gaseous GaCl(NMe2)2, name: chlorobis(dimethylamido)gallium by binary-encounter-Bethe (BEB) theory on G0W0 levels//ωB97X-D3(BJ) (remark: not checked against measurements) → Maxwellian-averaged ionization rate coefficient at an electron temperature of 2 eV 7e-16 m³/s, Maxwellian-averaged ionization rate coefficient at an electron temperature of 3 eV 5.1e-15 m³/s, Maxwellian-averaged ionization rate coefficient at an electron temperature of 5 eV 3.2e-14 m³/s, Maxwellian-averaged ionization rate coefficient at an electron temperature of 10 eV 1.6e-13 m³/s
gaseous GeCl(NH2)2, name: diamidochlorogermanium by binary-encounter-Bethe (BEB) theory on G0W0 levels//ωB97X-D3(BJ) (remark: not checked against measurements) → Maxwellian-averaged ionization rate coefficient at an electron temperature of 2 eV 4.2e-16 m³/s, Maxwellian-averaged ionization rate coefficient at an electron temperature of 3 eV 3.2e-15 m³/s, Maxwellian-averaged ionization rate coefficient at an electron temperature of 5 eV 1.9e-14 m³/s, Maxwellian-averaged ionization rate coefficient at an electron temperature of 10 eV 9.4e-14 m³/s
gaseous SiH2(NH2)2, name: diaminosilane by binary-encounter-Bethe (BEB) theory on G0W0 levels//ωB97X-D3(BJ) (remark: not checked against measurements) → Maxwellian-averaged ionization rate coefficient at an electron temperature of 2 eV 2.5e-16 m³/s, Maxwellian-averaged ionization rate coefficient at an electron temperature of 3 eV 2e-15 m³/s, Maxwellian-averaged ionization rate coefficient at an electron temperature of 5 eV 1.3e-14 m³/s, Maxwellian-averaged ionization rate coefficient at an electron temperature of 10 eV 6.8e-14 m³/s
gaseous Fe(OAc)3, name: tris(acetato)iron by binary-encounter-Bethe (BEB) theory on Hartree-Fock orbitals with an ωB97M-V threshold (remark: not checked against measurements) → Maxwellian-averaged ionization rate coefficient at an electron temperature of 2 eV 1.6e-16 m³/s, Maxwellian-averaged ionization rate coefficient at an electron temperature of 3 eV 1.9e-15 m³/s, Maxwellian-averaged ionization rate coefficient at an electron temperature of 5 eV 1.7e-14 m³/s, Maxwellian-averaged ionization rate coefficient at an electron temperature of 10 eV 1.1e-13 m³/s